DFT results

## Ti3TaSi4 [Pmmm, no. 47], V_Ti[0] defect (site 3 of 3), 32-atom cell
LDA (VWN) results
N(E) within ~0.4 eV of EF: 0.608 states/eV per atom

## NbTi2Hf2N5 [Imm2, no. 44]
DFT-PBE results
N(E) within ~0.4 eV of EF: 0.433 states/eV per atom